Computed values

| compound | case | functional | Cu 3d component of the MO hosting the attached electron after anion rearrangement [%] | O 2p component of the MO hosting the attached electron after anion rearrangement [%] | r.m.s. radius of the captured electron's orbital in the anion after structural rearrangement [Å] |
|---|---|---|---|---|---|
| gaseous Cu(dmap)2 | name: bis(1-dimethylamino-2-propoxo)copper | ωB97M-V//ωB97X-D3(BJ) | 54 | 34 | 1.7 |